Computed values

r²SCAN predicts that tetragonal TiCo2Al (space group P4/mmm, No. 123) (-4.5% strain applied along the [001] axis) has a net spin moment of 0.26 μ_B/atom. As measured, unstrained TiCo2Al (L2_1, Fm-3m) has a saturation moment per atom of 0.177 μB.
GGA-PBEsol gives NaCl-type cerium monotelluride ((001) in-plane biaxial strain of -1.5%) a net spin moment of 0.39 μ_B/atom.
PBEsol+U predicts that an ultrathin sheet of PbMnCl2I2 has a net spin moment of 0.83 μ_B/atom.
r²SCAN gives hematite (iron(III) oxide) (+4.5% (0001) biaxial strain, out-of-plane dimension fixed) a net spin moment of 0.00 μ_B/atom. Experiment gives unstrained Fe2O3 (α (hematite), R-3c) a saturation moment per atom of 0.002 μB (in a saturating field, along perpendicular to [111], weak ferromagnetic moment of canted antiferromagnet).